With SCAN+rVV10, we obtain for the point defect In<sub>Pb</sub> in cubic Pb<sub>2</sub>TiNbO<sub>6</sub> [Fm-3m] (1/8 substitution) (remark: doubtful) a density of states within about 0.4 eV of the Fermi level of 0.214 states/eV per atom. Calculations on the point defect Cl<sub>S</sub> in a sheet of SrS<sub>2</sub>O<sub>6</sub> (12.5% Cl-doped) with HSE06 (remark: doubtful) yield an electron affinity of 4.33 eV. Calculations on orthorhombic TiNb<sub>2</sub>Ge [Cmcm] with r2SCAN+D3(BJ)-ATM yield a density of states within about 0.4 eV of the Fermi level of 0.746 states/eV per atom and an energy of mixing from Ti3Ge and Nb3Ge in the Cmcm structure of 61.79 meV/atom. With PBEsol, we obtain for the point defect Bi<sub>Ge</sub> in orthorhombic Cu<sub>2</sub>FeGeSe<sub>4</sub> [Fmm2] (1/4 substitution) a lattice constant a of 7.868 Å, a lattice constant b of 7.922 Å, a lattice constant c of 11.04 Å, a mean distance from the doped site to its 4 nearest neighbours of 2.761 Å and a change in volume per atom of 2.616 %. With HSE12, we obtain for the (10-10) surface of Sc3Pd2Cu [P-3m1] (11.9 Å film) a computed band gap of 0.00 eV. With HSE06+D3, we obtain for Al3In3SSeTe4 [No. 8] a computed band gap of 1.98 eV. Calculations on tetragonal Ti<sub>2</sub>RuAu [P4/mmm] with rev-vdW-DF2 yield a density of states within about 0.4 eV of the Fermi level of 0.982 states/eV per atom. With MACE-MPA-0 (machine-learned potential), we obtain for the point defect Re<sub>Ge</sub> (site 2 of 2) in alpha-Ge<sub>3</sub>N<sub>4</sub> (1/12 substitution) a substitution energy of 2.76 eV. Calculations on the point defect Hf<sub>Y</sub> in tetragonal Y<sub>4</sub>SiSb<sub>2</sub> [I-42d] (1/16 substitution) with SevenNet-0 (machine-learned potential) yield a substitution energy of 1.06 eV. With r2SCAN+D3(BJ), we obtain for monoclinic CuAlTe<sub>2</sub> [Pm] an energy of formation of -0.33 eV/atom. Calculations on the (100) surface of PtNi8 [I4/mmm] (3.7 Å film) with HSE06 (remark: doubtful: the cells may be in different spin or electronic states, so their differences needn't come from the stated change) yield a density of states within about 0.2 eV of the Fermi level of 0.203 states/eV per atom, a spin polarisation near the Fermi level of -4.16 % and a largest spin moment on one atom of 1.234 μB. With r2SCAN+SOC, we obtain for the (100) surface of HfCu2Si2 [I4/mmm] (3.7 Å film) a surface energy of 1.90 J/m2. Calculations on V_P^{0} (next to 1 Al and 3 In) in ordered In0.25Ga0.25Al0.5P [R3m] (32-atom simulation cell, with respect to the elemental phases) with LDA (remark: doubtful: it includes the strain energy of another functional's geometry) yield a defect formation energy of 2.49 eV. With HSE06, we obtain for the point defect Ga<sub>Hg</sub> (site 1 of 2) in tetragonal CuHg<sub>2</sub>AlSe<sub>4</sub> [I-4] (1/8 substitution) a computed widest gap near the Fermi level of 0.827 eV and a computed gap between filled and empty levels of 0.000 eV. With HSE06, we obtain for the point defect v<sub>Ba</sub><sup>×</sup> (site 3 of 3) in tetragonal KBa<sub>3</sub>Nb<sub>4</sub>O<sub>12</sub> [P4/mmm] (supercell of 40 atoms) a density of states within about 0.4 eV of the Fermi level of 0.168 states/eV per atom. Calculations on the point defect O<sub>i</sub><sup>×</sup> in triclinic LaCu<sub>2</sub>Zn<sub>10</sub> [P-1] (supercell of 26 atoms) with HSE03 yield a density of states within about 0.4 eV of the Fermi level of 0.277 states/eV per atom. Calculations on a vanadium-for-Mo substitution in orthorhombic Na<sub>2</sub>MoO<sub>4</sub> [Fddd] (1/4 substitution) with PBEsol yield a substitution energy of 1.11 eV. Calculations on YTi2Ga2 [I4/mmm] with r²SCAN yield an energy of formation of -0.53 eV/atom. Calculations on tetragonal RuCu<sub>2</sub>Al<sub>3</sub> [P4/mmm] with r²SCAN yield a density of states within about 0.2 eV of the Fermi level of 0.176 states/eV per atom. With TASK, we obtain for the monoclinic Na<sub>2</sub>IrO<sub>4</sub>(001) surface [C2/m] (15.7 Å slab) a net moment of 0.14 μB/atom. With HSE06, we obtain for a (10-10)-oriented film of Ca<sub>2</sub>Au<sub>6</sub>Sb (about 11 Å thick, orientation given in the ordered crystal's axes, with copper in place of the outermost gold) a computed band gap of 0.00 eV. Calculations on tetragonal LiAgSO<sub>4</sub> [I-4] with HSE06 yield a computed smallest direct gap of 5.316 eV. Calculations on a neutral Cs vacancy in CsPb2Cl5 [Immm] (32-atom cell, from the pure elements) with SCAN+rVV10 (remark: doubtful: it includes the strain energy of another functional's geometry) yield a defect formation energy of 5.65 eV. Calculations on a (100) film of SrB2C2 (about 8 Å thick ({110} on the underlying tetragonal axes), with Ga for the outermost B) with r²SCAN yield a computed band gap of 0.00 eV. With PBEsol, we obtain for the hexagonal Mg<sub>2</sub>NiSi(11-20) surface [P6<sub>3</sub>/mmc] (10.2 Å slab) a work function of 4.09 eV. Calculations on the point defect Ti<sub>Bi</sub> in monoclinic LaIn<sub>2</sub>BiTe<sub>4</sub> [P2/m] (1/4 substitution) with PBEsol yield a substitution energy of -0.67 eV. Calculations on the point defect S<sub>N</sub> (site 3 of 6) in monoclinic Hf<sub>2</sub>Zr<sub>2</sub>N<sub>3</sub> [Cm] (1/18 substitution) with r²SCAN yield a substitution energy of 2.11 eV. Calculations on the tetragonal CeRh<sub>2</sub>Sn<sub>2</sub>(100) surface [P4/nmm] (6.6 Å slab) with PBEsol yield a density of states within about 0.2 eV of the Fermi level of 1.970 states/eV per atom, a spin polarisation near the Fermi level of 53.95 % and a largest spin moment on one atom of 0.885 μB. With r2SCAN+SOC, we obtain for the point defect Sc<sub>Y</sub> (next to 2 P, 1 S and 3 Se) in rhombohedral Y<sub>8</sub>P<sub>3</sub>Se<sub>4</sub>S [R-3m] (1/16 substitution) (remark: doubtful: it includes the strain energy of another functional's geometry) a substitution energy of 0.54 eV. Calculations on the cubic TaV<sub>2</sub>Ru(110) surface [F-43m] (6.5 Å slab) with r²SCAN yield a mean distance to the nearest neighbour of 2.580 Å, a distance between the film's outermost nuclei of 4.377 Å and a shortest distance between two atoms of 2.520 Å. With LDA, we obtain for the point defect Se<sub>Sc</sub><sup>×</sup> (site 2 of 3) in orthorhombic Sc<sub>5</sub>AsSe<sub>4</sub> [Immm] (30-atom supercell, elemental reference states) (remark: doubtful: it includes the strain energy of another functional's geometry) a defect formation energy of 1.95 eV. With PBEsol+D3(BJ), we obtain for the point defect Hg<sub>Ga</sub> in 2H-GaAs (1/18 substitution) (remark: doubtful: it includes the strain energy of another functional's geometry) a substitution energy of 1.47 eV.